First-principles data

compound	space group	functional	states at the Fermi level [per eV per atom]
Sr2Rh2CuGe3	Amm2	r2SCAN	0.50
ScMgIr₂	Fm3̄m	r2SCAN	0.40
Y₃AlN₂	P6₃/mmc	r2SCAN	0.34
SrYTe₂	R3̄m	r2SCAN+rVV10	0.44
HfZr₂NbN₄	P2/m	r2SCAN	0.37
NbCo	R-3m	r2SCAN	0.88
BaGaN	Pmma	r2SCAN+rVV10	0.16
PrPtSn	P6̄2m	r2SCAN	0.29
La2Au2Al	C2/m	r2SCAN	0.83
Fe₃GeN	P4̄m2	r2SCAN	0.46
Ir₂InB₂	I4/mmm	r2SCAN	0.34
Ca₂ScO₃	Immm	r2SCAN	0.28
Ti₂In₅	P4/mbm	r2SCAN	0.37
YRhZn₁₁	C2/m	r2SCAN	0.32
Ho₂NiGe₆	Amm2	r2SCAN	0.21
RhCu₃	C2/m	r2SCAN	0.52